DFT results

| formula | space group | system | method | remark | result |
|---|---|---|---|---|---|
| gas-phase silylation TS for SiH2Cl2 + SiH4 → SiH3SiH2Cl + HCl | - | singlet PES | ωB97X-D3(BJ) | - | length of the breaking Si–Cl bond 2.54 Å; Mayer bond order (MBO) of the Si–Cl bond being broken 0.51; length of the breaking H–Si bond 1.75 Å; Mayer bond order (MBO) of the H–Si bond being broken 0.34; length of the forming Si–Si bond 2.57 Å; MBO of the forming Si–Si bond 0.53 |
| gaseous SiF3Br | - | name: bromotrifluorosilane | PBE0-D3(BJ)//ωB97X-D3(BJ) | not checked against measurements | electron affinity E(optimized neutral) − E(optimized anion) 0.51 eV; E(neutral) − E(anion) at the anion's equilibrium geometry 2.82 eV |
| amorphous InGaZnO_x (In/Ga/Zn molar ratio 5/1/3) | - | O atom (bonded to 3 In; to 2 In and 1 Ga without the defect; 2.79 Å from the defect) at an O vacancy holding one H (charge -1; as H on metal; the missing O was bonded to 3 In and 1 Zn; nearest metals In at 1.7 Å, Zn at 2.1 Å, In at 2.5 Å, In at 2.6 Å and In at 3.4 Å) | r2SCAN meta-GGA | such values missed their lab check; a learned potential made the glass; it may ionize in a larger cell; metals trap two of the electrons, and in HSE06 such forms are almost never as stable as charge +1 | ¹⁷O quadrupolar coupling constant C_Q 5.90 MHz; quadrupole asymmetry parameter η 0.38 |
| adlayer of atomic Si on Si-terminated hexagonal MoSi2(10-11) | - | slab area 1.07 × 10⁻¹⁴ cm² per cell | rev-vdW-DF2 | - | work function Φ at 7.5 nm⁻² 4.85 eV; mean Bader charge per adsorbate at 7.5 per nm² 0.05 e; work function Φ at 9.4 nm⁻² 4.85 eV; mean Bader charge per adsorbate at 9.4 per nm² 0.05 e; work function Φ at 11.2 nm⁻² 4.74 eV; mean Bader charge per adsorbate at 11.2 per nm² 0.05 e |
| clean Mo(110) surface | - | reaction [C4H4N]* + MoCl5 → Cl* + [C4H4N]MoCl4* at a full inhibitor layer of pyrrole (bound by pyrrole → C4H4N* + ½ H2; 4.6 per nm²), 1.54 nm² surface unit cell, gas-phase pressure of 10 Pa | transition-state theory on optB88-vdW//r2SCAN+rVV10 | not checked against measurements; an unconfirmed saddle; each molecule is taken to wait as the bound ion; the adsorbed precursor is ionized, so this holds only at about one per cell; the product can fall back, so it assumes a further step that takes 1 s; with estimated vibrations | log10 of the site-normalised net rate (s⁻¹) at 250 °C, parallel reactions not considered -7.0; log10 of the site-normalised net rate (s⁻¹) at 400 °C, parallel reactions not considered -5.7; log10 of the site-normalised net rate (s⁻¹) at 550 °C, parallel reactions not considered -5.8 |
| clean (-111)-oriented monoclinic HfO2 surface | - | surface O atom (bonded to H and 2 Hf; 0.1 Å above the adsorbate-free surface's top heavy atom) beside reacted acetylacetone (enol) (split into C5H7O2 (on Hf) and H (on O)), surface coverage 0.76 nm⁻² | r2SCAN ΔSCF on r2SCAN+rVV10 geometries | its lab check passed, but had no case like this; other products may be lower | O 1s XPS binding energy referred to the vacuum level of the surface before adsorption and calibrated to a single measured peak 537.00 eV; XPS chemical shift of O 1s from the substrate component 1.52 eV; initial-state component of the O 1s binding energy shift with respect to the substrate line 0.41 eV; final-state component of the O 1s CLS (referenced to the substrate line) 1.11 eV |
| vapor-phase conversion of NbBr5 and AlCl3 into NbBr4Cl and AlBrCl2 by exchange of ligands | - | - | PW6B95-D3(BJ)//ωB97X-D3(BJ) | not checked against measurements | heat of reaction ΔH at 298 K 2.9 kJ mol⁻¹ |
| cubic CaF2 (calcium fluoride) | Fm-3m | aluminum interstitial | r2SCAN meta-GGA | this charge state isn't settled | minimum Al–F interatomic distance in charge state +3 1.79 Å; minimum Al–F interatomic distance in charge state +1 1.93 Å; minimum Al–F interatomic distance in charge state 0 1.87 Å; minimum Al–F interatomic distance in charge state -1 1.97 Å; minimum Al–Ca interatomic distance in charge state -4 2.55 Å; minimum Al–Ca interatomic distance in charge state -5 2.60 Å |
| decomposition of surface-bound C2H6 to surface-bound C2H5 and hydrogen adatom on Ru(10-15) | - | - | rev-vdW-DF2 | not checked against measurements | energy of reaction with all species adsorbed separately -0.41 eV |
| Rh(C2H4) on MnP-type RhSi(011), Si-terminated, in the b < a < c axis setting | - | - | rev-vdW-DF2 | - | d_min(Rh–Si), adsorbate Rh to surface Si 2.26 Å; shortest Rh(adsorbate)–Rh(surface) bond length 2.71 Å; longest Rh–C bond in the adsorbed species 2.17 Å; d_C–H of the adsorbed species 1.09 Å; adsorbate C–C bond length 1.40 Å |
| monoclinic ZrO2 | P21/c | W on Zr's site, net spin 1 μB at charge +1 and 2 μB at charge 0 | HSE06 hybrid DFT | the host also self-traps holes; such values missed their lab check | 0 K emission peak width (FWHM) for capture of a VBM hole by the 0 charge state 0.54 eV |
| InGaZnO4 (amorphous, low density, 5.24 g/cm³) | - | Ga atom (neighbours O at 1.86, 1.88 and 1.88 Å; H at 1.57 Å; nearest metal Zn at 2.96 Å; 1.57 Å from the defect) at an O vacancy holding one H (charge 0; as H on metal; the missing O was bonded to 2 Ga and 2 Zn; nearest metals Ga at 1.7 Å, Zn at 2.5 Å, Ga at 2.9 Å, In at 3.3 Å and Zn at 3.5 Å) | r2SCAN meta-GGA | not checked against measurements; a learned potential made the glass; this method's Ga and In couplings were 30 to 70% too small in two measured radicals; the isotropic part lacks core polarization; this form is never the stable one in HSE06 | isotropic hyperfine parameter for ⁶⁹Ga 57.4 MHz; ⁶⁹Ga principal hyperfine coupling (smallest in magnitude) 54.1 MHz; intermediate-magnitude principal value of the ⁶⁹Ga hyperfine tensor 54.3 MHz; gallium-69 principal hyperfine parameter A of largest magnitude 63.7 MHz |
| MoF4 adsorbed on Si-terminated Mo5Si3(110) | - | - | detailed balance with unit sticking on RPBE//rev-vdW-DF2 | the same calculation in rev-vdW-DF2 missed its lab check on binding energies | log₁₀ of the desorption rate coefficient in s⁻¹ at 200 °C 6.9; log₁₀ of the desorption rate coefficient in s⁻¹ at 300 °C 9.0; log₁₀ of the desorption rate coefficient in s⁻¹ at 400 °C 10.4 |
| W_6 cluster on the clean distorted cubic TaN(100) surface | - | without surface reaction | DFT (PBEsol) | the same calculation in r2SCAN+rVV10 missed its lab check; rests on an intact structure that is metastable against reacting with the surface; a soft, vacancy-free slab, unlike the real crystal | energy of the heaped or upright form less the flat-lying form 0.04 eV |
| bare Pt(111) | - | Si atom (in C3H9Si; bonded to 3 C, and to Pt of the surface) of reacted SiMe3Cl (split into C3H9Si (on Pt) and Cl (on Pt)), coverage 0.94 per nm² | r2SCAN ΔSCF on r2SCAN+rVV10 geometries | not checked against measurements; other products may be lower | Si 2p3/2 core-level shift relative to Si bonded to 3 C and Cl in gas-phase SiMe3Cl (adsorbate-free surface's work function added) -2.10 eV; initial-state part of the Si 2p3/2 shift (relative to Si bonded to 3 C and Cl in gaseous SiMe3Cl, after adding the adsorbate-free surface's work function) 0.34 eV; final-state (screening) part of the Si 2p3/2 shift (relative to Si bonded to 3 C and Cl in gaseous SiMe3Cl, after adding the adsorbate-free surface's work function) -2.44 eV |
| Σ29 (730)[001] symmetric tilt grain boundary in bcc W | - | - | r2SCAN + Landauer transport | this method missed its lab check; may not be converged | resistance-area product 1.79 fΩ m²; average probability of electron reflection 60.6 %; area-normalized Landauer conductance 0.3385 ×10¹⁵ S/m² |
| SiO2(0001) (α-quartz) with a surface hydroxyl density of 9.7 nm⁻² in the form of geminal silanols | - | etch step (*O)2SiF(OH) + HF(g) → (*O)SiF2(OH) + *OH (HF breaking the Si-O back bond), periodic surface cell, 1.44 nm² in area | HSE06-D3(BJ)//r2SCAN+rVV10 | not checked against measurements | adsorption energy E_ads prior to reaction, with negative values for exothermic adsorption -0.52 eV; product energy with respect to the separated reactants 0.03 eV; energy of reaction at the most stable site found, referenced to the separated reactants -0.22 eV |
| rock-salt ScP | Fm-3m | r2SCAN structure | LAK | - | ρλ at constant λ 59.8 ×10⁻¹⁶ Ω m² |
| the reaction C2H4* → 2 CH2* on Ir(111) | - | - | RPBE//rev-vdW-DF2 | - | forward barrier Ea,fwd, referenced to the adsorbed reactant 1.54 eV; TS energy vs. gas-phase reactant 0.93 eV |
| clean TiN(100) surface | - | F atom (bonded to Ti of the surface) of reacted hexafluoroacetylacetone (enol) (split into C5H2F5O2 (on Ti) and F (on Ti)), surface coverage 0.86 nm⁻² | r2SCAN+rVV10 | other products may be lower | r(F_ads–Ti_surf) 1.82 Å; height along the surface normal, measured from the adsorbate-free slab's topmost heavy atom 1.9 Å |
| a-In-Ga-O (cation ratio In:Ga = 1:2) | - | O atom (bonded to 3 In; to 2 In and 1 Ga without the defect; 1.81 Å from the defect) at an O vacancy (charge +2; the missing O was bonded to 4 In; nearest metals In at 2.0 Å, In at 2.2 Å, In at 2.5 Å, Ga at 3.2 Å and In at 3.5 Å) | r2SCAN meta-GGA | not checked against measurements; a learned potential made the glass; includes a lasting rearrangement of the glass; without the cell's charged background, about 0.2 eV higher per unit of positive charge; with the core hole its sign may differ | initial-state O 1s binding energy relative to the average for oxygen in the defect-free film 0.06 eV; ΔEB(O 1s, initial state) with respect to the same site in the defect-free cell 0.05 eV |
| SnO2 (P42/mnm) with F on 1.56% of the O sites (8.6×10²⁰ cm⁻³) | - | periodic array of neutral dopants, at the undoped r2SCAN lattice, no spin-orbit coupling | r2SCAN meta-GGA | the same calculation in HSE06 missed its lab check | EF − EV 2.841 eV; energy upshift ΔE of the fundamental absorption edge 1.218 eV; optical (conductivity) effective mass of electrons 0.379 m_e; bare plasma energy 1.77 eV |
| orthorhombic LuNi | Pnma | relaxed using the r2SCAN functional, b the shortest axis and a the longest | LAK + Boltzmann transport with a constant mean free path | not checked against measurements | transverse Lorentz-force magnetoresistance Δρ/ρ (mean over three axes, B × MFP = 100 T nm) 1.0 %; transverse Lorentz-force magnetoresistance Δρ/ρ (mean over three axes, B × MFP = 1000 T nm) 31 %; orbital Δρ∥/ρ0 averaged over three axes at Bℓ = 100 T·nm 0.64 %; orbital Δρ∥/ρ0 averaged over three axes at Bℓ = 1000 T·nm 17 % |
| 4H-silicon carbide | - | arsenic–oxygen defect pair (As_Si–O_C), most stable geometry for each charge state | HSE06 hybrid DFT | not checked against measurements | lowest of the three principal elastic dipole components, charge +2, Fermi level pinned to the VBM (positive = lattice dilation) -6.1 eV; elastic dipole tensor, middle principal component, q = +2, EF at VBM, positive if the defect expands the lattice 3.3 eV; most positive principal value of the elastic dipole tensor for charge state +2, Fermi level pinned at the VBM (positive for an expansive defect) 17.0 eV |